First-principles data

| Formula | Space group | Theory | Cell volume per atom [Å³ per atom] |
|---|---|---|---|
| PdNi2V4 | Cmmm | MACE-MPA-0 (machine-learned potential) | 12.9 |
| ScBr2I | C2/m | PET-OMat-S+D3(BJ) (machine-learned potential) | 32.8 |
| CsInBr3 | P-1 | PET-OMAD-S (machine-learned potential) | 41.6 |
| Cu4Cd2Si2Te7Se | P1 | PET-MAD-S 1.6 (machine-learned potential) | 27.6 |
| Ga4AlP4Sb | Cm | DFT (r2SCAN) | 21.8 |
| Zr3Ba2O8 | C2/m | DFT (r2SCAN) | 16.7 |
| CdSbSe2I | C2/m | DFT-PBEsol | 27.9 |
| InAg3Mg2 | P-3m1 | DFT-PBEsol | 18.1 |